(1 0 0)-oriented Sc$_2$Os surface in Pnma, #62 by r2SCAN (remark: perhaps lowered by a distortion) => surface energy 1.33 J/m2
BiPdTe in P2$_1$3, #198 by r2SCAN => shear modulus 31 GPa, Young's modulus 82 GPa
La7Pt20B8 in I4/mmm by r2SCAN => shear modulus 55 GPa, Young's modulus 148 GPa
(10$\bar{1}$1)-oriented ReAu$_5$Bi$_3$Sb$_3$As$_6$ surface in P$\bar{3}$, #147 by the study of adsorption in HSE06 (starting from r²SCAN's structures) (remark: on one of two sides that nearly tie) => adsorption energy of HCOO by HSE06 -0.89 eV, adsorption energy of COOH less that of HCOO by HSE06 0.37 eV
sillenite-type Bi$_{12}$GeO$_{20}$ by r2SCAN => bulk modulus 62 GPa; vs observed: bulk modulus = 63.3 GPa
Sc$_2$Mo$_3$O$_{12}$ in P2/c, #13 by r2SCAN => net magnetic moment 0.00 μB/atom
(2 0 3)-oriented MgHf$_2$N$_3$ surface in Pnma, #62 by r2SCAN => work function 2.06 eV
K$_3$BiS$_3$ in P2$_1$3, #198 by HSE06 => calculated band gap 3.43 eV
Li4B4C4H in Cm by r2SCAN => formation energy -0.33 eV/atom
MgZnI$_4$ in Pnma, #62 by r²SCAN+rVV10 => volume 35.9 Å³/atom
Ga$_{16}$Al$_{15}$Si$_2$As$_{31}$ in R3m, #160 by r²SCANh => calculated band gap 1.23 eV
BaVO$_2$(SeO$_3$)F in Pbca, #61 by r2SCAN => shear modulus 24 GPa, Young's modulus 61 GPa